First-principles data

At the DFT-PBEsol level, the band of the Si-O stretch of OH bonded to Si (mixed with the motion of the slab's own bonds; 3 modes per cell) at the reacting site after the step O-H* + SiMe3(NMe2) → O-SiMe3* + HNMe2 on α-cristobalite SiO2(101) surface with 4.9 single silanol groups per nm² (cell area 1.6 nm²) (remark: the product may have lower forms) shows a bond length averaged over the stretching bonds of 1.632 Å. According to r²SCAN+rVV10, the band of the Si-H stretch of SiH bonded to three Si (one mode per cell) at the reacting site after the step SnH4(g) → SnH3* + H* (at neighbouring atoms of two dimers in one row (bare Si and bare Ge)) on clean Si(001)-(2×1) surface (cell area 2.4 nm²) (remark: the product may have lower forms) has a bond length averaged over the stretching bonds of 1.490 Å and a bond-projected interatomic force constant in Cartesian coordinates of 16.3 eV/Å².